{"formula": "wurtzite-type GaN with calcium substituted on 25% and titanium on 25% of the cation sites", "case": "stress-free, one quasi-random Ga24Ca12Ti12N48 cell", "xc": "r2SCAN+rVV10", "remark": "not checked against measurements", "static dielectric constant perpendicular to c at fixed strain": 12.12, "static dielectric constant along c at fixed strain": 14.19}
{"formula": "wurtzite Al0.67Sc0.33N with 4.17% B on the cation sublattice", "case": "stress-free, one quasi-random Al30Sc16B2N48 cell", "xc": "r2SCAN", "static dielectric constant perpendicular to c at fixed strain": 9.80, "static dielectric constant along c at fixed strain": 14.81}